First-principles data

| crystal | space group | system | method | remark | result |
|---|---|---|---|---|---|
| YNb$_{3}$O$_{6}$ | Immm, #71 | - | r2SCAN | - | modulus of rigidity 92 GPa; Young's modulus of elasticity 237 GPa |
| V$_{2}$Mn$_{3}$Al | P$\bar{3}$m1, #164 | double counting: fixed, bands: pbesol, kelvin: 600 | PBEsol+DMFT at 600 K with a fixed double counting, paramagnetic | - | gap in the paramagnetic DMFT spectral function 0.0 eV; DMFT mass enhancement 1.50; coefficient of the T-linear electronic heat capacity per formula unit in DMFT 18.3 mJ/(mol K²); largest long-lived local moment along one axis in paramagnetic DMFT 0.60 μ_B; largest unscreened (instantaneous) local moment along one axis within DMFT 2.00 μ_B |
| BaOsO$_{3}$ | P6$_{3}$/mmc, #194 | - | PBEsol | - | volume 13.4 Å3/atom |
| LaTaCuSi | Amm2, #38 | - | r2SCAN | the magnetic order is undecided | total magnetic moment per atom 0.02 μ_B/atom |